According to r2SCAN, tetragonal Sc-Ta-Co compound Sc$_{2}$TaCo$_{3}$ (P4/mmm) has a C13 of 75.97 GPa, a C33 of 239.4 GPa, a C44 of 76.47 GPa, a largest atomic spin magnetic moment of 1.299 μ_B, a ν$_{H}$ of 0.257 and an aggregate compressional wave velocity V$_{P}$ of 5.376 km s⁻¹.

According to PBEsol, hexagonal Y-Mn-Ga compound Y$_{2}$MnGa$_{3}$ (P6$_{3}$/mmc) has a C13 of 46.07 GPa, a C33 of 179.5 GPa, a C44 of 55.41 GPa, a largest atomic spin magnetic moment of 2.815 μ_B and a ν$_{H}$ of 0.219.